Simulation summary

Crystal, Method, CBM of the second layer relative to the first layer [eV], VBM of the first layer relative to the second layer [eV], Calculated band gap of the first layer [eV], Calculated band gap of the second layer [eV], experiment
"junction between AlP and GaP, strained to GaP (110)", HSE06 + spin-orbit coupling, 0.610, -0.584, 2.19, 2.22, the interface of AlP with GaP (zincblende): valence band offset 0.55 eV (GaP's edge is the higher)
"junction between InxGa1−xAs (x = 0.125) and Al0.625Ga0.375As0.875Sb0.125, strained to In0.125Ga0.875As (001)", HSE06 + spin-orbit coupling, 0.552, 0.111, 1.05, 1.71, -